{"formula": "GaGeSe", "sg": "R-3m", "xc": "vdW-DF-cx", "crystallographic density D_x [g cm⁻³]": 5.06, "ΔE vs. competing phases [meV atom⁻¹]": 11}
{"formula": "Ti8Al2SbN4", "sg": "Pmm2, orthorhombic", "case": "no spin", "xc": "r2SCAN", "crystallographic density D_x [g cm⁻³]": 4.84, "cohesive energy [eV/atom]": 5.63, "total density of states (TDOS) at E_F [per eV per atom]": 0.465}
{"formula": "Bi3HfTiTa11O36", "sg": "P1, triclinic", "xc": "r2SCANh", "crystallographic density D_x [g cm⁻³]": 8.44, "ΔE vs. competing phases [meV atom⁻¹]": 57}
{"formula": "LaInTe", "sg": "P4/nmm, tetragonal", "xc": "r2SCAN+rVV10", "crystallographic density D_x [g cm⁻³]": 6.88, "ΔE vs. competing phases [meV atom⁻¹]": 149, "cohesive energy [eV/atom]": 4.29, "total density of states (TDOS) at E_F [per eV per atom]": 0.77}